First-principles data

## (101) Zr6ON2 surface [#58]
r2SCAN results
surface energy γ: 2.22 J/m2

## Ba2Sr2GeTe2 [#43]
r²SCAN+rVV10 results
mean atomic volume: 36.6 Å^3/atom

## (102) AgCd2AlS4 surface [#121]
r2SCAN results
IE (semilocal DFT): 6.27 eV
CBM depth below vacuum (semi-local functional): 4.46 eV

## Na3La(O2)3 [#1]
r2SCAN results
ΔHf: -1.63 eV per atom

## CsScO2 [P4/nmm]
r2SCAN results
calculated energy band gap: 4.05 eV

## LaAgO2 [R-3m]
HSE06 results
calculated energy band gap: 4.21 eV

## BiTa3O9 [#62]
r2SCAN results
modulus of rigidity: 102 GPa
Young modulus: 253 GPa

## Ti3C [R-3m], (10-17) surface
r2SCAN results
surface energy γ: 2.12 J/m2

## BeB2O4 [#7]
HSE06 results
calculated energy band gap: 9.91 eV

## (11-21) CaY3CuAu3Si4 surface [#187]
r2SCAN results
surface energy γ: 1.24 J/m2

## Al24SnGe4TcO48 [#5], element: Tc
r2SCAN results
Tc EFG Vzz: -9.14 10²¹ V/m²
EFG asymmetry parameter η at Tc: 0.15
quadrupole coupling of ⁹⁹Tc: 28.52 MHz
frequency of ⁹⁹Tc's highest NQR line: 4.74 MHz

## NaY14Ga3S12 [#8]
r2SCAN results
ΔHf: -1.96 eV per atom

## Ag3Al5S9 [#4], P substitutional on S
the study of a defect (r²SCAN+rVV10, against HSE06's band edges) results
E_form (mid-gap Fermi level, growth conditions favoring the defect): -0.23 eV

## Ag3SF [P1]
r²SCAN+rVV10 results
bulk elastic modulus: 77 GPa

## Sc2WO6 [P2/c]
r²SCAN, of the electrons alone, at long wavelengths results
optical refractive index: 2.272
birefringence magnitude: 0.115

## Ag6As4O13F [Cm]
r2SCAN results
modulus of rigidity: 12 GPa
Young modulus: 32 GPa